Task: estimate the hybrid DFT (HSE06) result for Ruddlesden-Popper Ba2ZrO4 [I4/mmm, #139] (at 12 GPa).
Answer: computed band gap 4.64 eV

Task: estimate the PET-OMAD-S (machine-learned potential) result for tetragonal Zr4AuGe [I422, #97].
Answer: bulk modulus 111 GPa

Q: What does DFT (r2SCAN) give for TiTa2Nb5 [I4/mmm]?
A: The resistivity from phonons at 300 K (in the basal plane) is 32.19 μΩ cm, the resistivity from phonons at 300 K (along c) is 33.08 μΩ cm, the electron-phonon coupling constant λ is 1.552 and the electrons' mean free path at 300 K is 1.739 nm.

Q: What does DFT (r2SCAN) give for trigonal In4Al2P3Sb3 [P3m1, #156] (+1.6% uniaxial deformation along [11-20])?
A: The lowest optical phonon at the zone centre (negative if imaginary) is 27.01 cm⁻¹.

Q: What does PET-OMAD-S (machine-learned potential) give for HfAuAl [F-43m]?
A: The energy of formation is -0.54 eV/atom.

Q: What does PET-OMat-S (machine-learned potential) give for cubic ordered Ba0.5Sr0.5NbO3 [Fm-3m, #225] (at 7.5 GPa) (remark: without LO-TO splitting)?
A: The top optical phonon is 800 cm-1.

Task: estimate the DFT (r2SCAN) result for Sr3Ga2O6 [I4/mmm].
Answer: energy of formation -2.65 eV/atom

Task: estimate the HSE12s result for monoclinic Cd3FeCu2O6 [C2/m, #12].
Answer: largest spin moment on one atom 3.634 μB

Q: What does DFT (r2SCAN) give for B20 RuGe [P213] (-3% uniaxial strain along [001])?
A: The volume is 14.2 Å³/atom.

Q: What does rSCAN give for Ti2Pt2GeSn [R3m]?
A: The hole mass (harmonic mean over directions) is 0.706 m_e.

Task: estimate the DFT (r2SCAN) result for hexagonal Mg2V3O8 [P63mc, #186] (at the lattice parameters of Mg2Mo3O8).
Answer: net moment 0.23 μB/atom

Q: What does DFT-PBEsol give for orthorhombic Zn3STe2 [C222, #21]?
A: The transverse speed of sound in a polycrystal is 2.293 km/s and the elastic Debye temperature is 270.1 K.

Q: What does DFT (r2SCAN) give for Sc3Pd2Ni [P4/mmm] (-1% uniaxial strain along [110])?
A: The lattice constant a is 3.209 Å, the lattice constant c is 9.933 Å, the density is 6.596 g/cm³, the mean distance to the nearest neighbour is 2.775 Å, the shortest distance from Sc to its first shell of neighbours is 2.732 Å and the longest distance from Sc to its first shell of neighbours is 3.424 Å.

Q: What does HSEsol+SOC give for hexagonal SrHOBr [P63mc, #186] (remark: without LO-TO splitting)?
A: The top optical phonon is 3772 cm-1.

Task: estimate the DFT (r2SCAN) result for Lu2Al2GaN5 [R-3m] (-2.4% uniaxial strain along [1-100]).
Answer: lowest optical phonon at the zone centre (negative if imaginary) 61.25 cm⁻¹, mean electronic relative permittivity 7.071 and long-wavelength refractive index (mean over directions) 2.659

Q: What does DFT-PBEsol give for orthorhombic Ca2Cu2In [Immm, #71]?
A: The phonon-limited resistivity at 300 K is 15.9 μΩ cm.

Q: What does hybrid DFT (HSE06) give for cubic antiperovskite Sr3GeO?
A: The energy of formation is -1.45 eV/atom.

Task: estimate the SevenNet-l3i5 (machine-learned potential) result for orthorhombic TiAu3 [Fmmm, #69].
Answer: volume 17.5 Å³/atom

Q: What does DFT (r2SCAN) give for tetragonal Sr3Lu2Ag2O5Se2 [I4/mmm, #139]?
A: The lowest optical phonon at the zone centre (negative if imaginary) is -87.57 cm⁻¹, the mean electronic relative permittivity is 5.178 and the long-wavelength refractive index (mean over directions) is 2.276.

Task: estimate the hybrid DFT (HSE06) result for tetragonal Ru2Ge3.
Answer: computed band gap 0.78 eV
As measured, it has a band gap of 0.34 eV (tetragonal (high-temperature), high-temperature phase, from resistivity, resistivity vs temperature).

Task: estimate the hybrid DFT (HSE06) result for trigonal Ca3STe2 [P-3m1, #164] (at the lattice parameters of Sr3STe2).
Answer: computed band gap 2.65 eV

Task: estimate the DFT (LDA) result for Sn2Ge2STe3 [R3m].
Answer: mean electron mass 0.14 m_e

Q: What does HSEsol give for rhombohedral Zr2VW [R-3m, #166]?
A: The computed band gap is 0.00 eV.

Task: estimate the r2SCAN+D3(BJ)-ATM result for Ca2TaN3 [C2/c].
Answer: lowest optical phonon at the zone centre (negative if imaginary) 104.2 cm⁻¹, mean electronic relative permittivity 5.768 and long-wavelength refractive index (mean over directions) 2.402